First-principles data

* trigonal Mg3As2, +2% isotropic strain within the (10-10) plane: DFT (PBE) hole conductivity effective mass (directional harmonic mean) 0.160 m_e, energy relative to the unstrained structure 3.788 meV atom⁻¹, average of the two in-plane principal stresses (tension taken as positive) 1.470 GPa
* α-LiAlO2, P = 3 GPa: DFT (PBE) hole conductivity effective mass (directional harmonic mean) 1.758 m_e
* Y2GeO5 (space group C2/c): DFT (PBEsol) (remark: doubtful) hole conductivity effective mass (directional harmonic mean) 1.994 m_e
* CaTaSbO6 (space group F-43m): LDA+U (remark: doubtful) hole conductivity effective mass (directional harmonic mean) 1.374 m_e